Simulation summary

an O vacancy with added H near the interface of orthorhombic Hf0.5Zr0.5O2(100) on amorphous SiO2, 0.7 Å into the orthorhombic Hf0.5Zr0.5O2 from interface 1; HSE06 hybrid DFT (remark: one site in one model; the defect moves or rebonds away from this site; the passivant doesn't stay bonded at the defect; includes a wider rearrangement of the stack; its depth differs with its charge; not checked against measurements); binding energy (positive if bound) relative to interstitial H 6.2 Å into the orthorhombic Hf0.5Zr0.5O2 (Fermi level at the VBM of orthorhombic Hf0.5Zr0.5O2): 0.61 eV; binding energy (positive if bound) relative to interstitial H 6.2 Å into the orthorhombic Hf0.5Zr0.5O2 (Fermi level at mid-gap of orthorhombic Hf0.5Zr0.5O2): 0.61 eV